DFT results

Q: What does r2SCAN give for a Ga dangling bond (backed by two Sb and one O) near the interface of Al2O3 on Ga-terminated GaSb(001) (0.0 Å into the GaSb from interface 1, the upper cation-terminated (001) face of GaSb against Al2O3) (remark: one site in one model; the same calculation in HSE06 failed its lab check on Si and SiC)?
A: The (+1/-1) charge transition level above the VBM of GaSb is 0.13 eV.